With r2SCAN+U, we obtain for BaLaCuFeO5 (space group P4mm) a magnetization M of 0.00 μB/atom.
With DFT (r2SCAN), we obtain for Cs2TlScF6 (space group I4/m) a magnetization M of 0.00 μB/atom.
With DFT (r2SCAN), we obtain for FeNi4Th (space group #216) a magnetization M of 0.69 μB/atom.
With DFT-PBE, we obtain for C6CuLi3 (space group #12) a magnetization M of 0.00 μB/atom.
With DFT (r2SCAN), we obtain for AsFeNTh (space group #129) a magnetization M of 0.00 μB/atom.
With DFT (r2SCAN), we obtain for Cs2Ni3Sb4 (space group #63) a magnetization M of 0.00 μB/atom.
Calculations on BiGeLa (space group #63) with DFT (r2SCAN) yield a magnetization M of 0.00 μB/atom.
With DFT (r2SCAN), we obtain for AgAsSSe (space group #9) a magnetization M of 0.00 μB/atom.
With DFT (r2SCAN), we obtain for phosphorus nitride imide (space group #5) a magnetization M of 0.00 μB/atom.
With DFT (r2SCAN), we obtain for Co16Si7W6 (space group #225) a magnetization M of 0.59 μB/atom.
Calculations on FLaN2Ti (space group #44) with r2SCANh yield a magnetization M of 0.00 μB/atom.
With r2SCAN+U, we obtain for Cu2F10Mn3 (space group #2) a magnetization M of 0.87 μB/atom.
Calculations on Ir2P2Y (space group #5) with DFT (r2SCAN) yield a magnetization M of 0.00 μB/atom.
With DFT (r2SCAN), we obtain for F3FeLi (space group #1) a magnetization M of 0.40 μB/atom.
With r2SCAN+rVV10, we obtain for AlFeH2O4 (space group #6) a magnetization M of 0.00 μB/atom.
With r2SCAN+U+rVV10, we obtain for MnCl2·2H2O (space group #12) a magnetization M of 0.00 μB/atom.
With DFT (r2SCAN), we obtain for B8Ta5V7 (space group #38) a magnetization M of 0.00 μB/atom.
Calculations on ordered Cs0.5K0.5TaSe3 (space group #8) with r2SCAN+rVV10 yield a magnetization M of 0.00 μB/atom.
With DFT (r2SCAN), we obtain for HgS6Ta3 (space group #63) a magnetization M of 0.00 μB/atom.
With DFT (r2SCAN), we obtain for FeHg3Se4 (space group #160) a magnetization M of 0.00 μB/atom.
Calculations on B6Ca2Ir7Pt2 (space group #21) with DFT (r2SCAN) yield a magnetization M of 0.00 μB/atom.
With r2SCAN+rVV10, we obtain for As2SiTl2 (space group #72) a magnetization M of 0.00 μB/atom.
With DFT-PBE, we obtain for I2Lu3NaO4 (space group #63) a magnetization M of 0.00 μB/atom.
Calculations on Ga2Ge4LiMn6 (space group #191) with DFT-PBE yield a magnetization M of 1.01 μB/atom.